Calculated properties

[r2SCAN meta-GGA] orthorhombic ordered SnS1.5Se0.5 (Ima2), -2% (001) biaxial strain: largest S–ligand distance in the first coordination shell = 2.595 Å, εzz (z normal to the (001) plane) = 1.093 %
[DFT (PBEsol)] tetragonal Li5PSe (P4/mmm): theoretical band gap Eg = 1.27 eV